Formula  Symmetry  System  Method  Calculated Eg [eV]
orthorhombic Hf2NbAlC4  Pmmm  lattice fixed to that of Hf2ZrAlC4  r²SCAN  0.00
monoclinic Sr3CaSe8  P2  uniaxial [001] strain of +2.4%, laterally clamped  HSE  1.47
rhombohedral ScGa2Al2N5  R3m  +1% (0001) biaxial strain, out-of-plane dimension fixed  SCAN  2.85
NbNiAs  P-62m  -  r²SCAN  0.00
tetragonal HgZrPd  P4/nmm  -  rMS-RPBEl  0.00
Sr2Al3Ge  P-6m2  -  TASK  0.00
monoclinic TlAlPAs  Cc  -  HSE  1.14
monoclinic ZnN6  P21/c  +0.5% biaxial strain parallel to (100)  HSE06+D3(BJ)  4.92
monoclinic Fr2Au6Se3S  Cm  -  optB86b-vdW  1.72
ZrAg5O3  P31m  -  optB88-vdW  0.00
trigonal In2AlP2As  P-3m1  -  HSE  0.00
cubic Ca3GaO  Pm-3m  +0.8% biaxial strain parallel to (001)  WC  0.00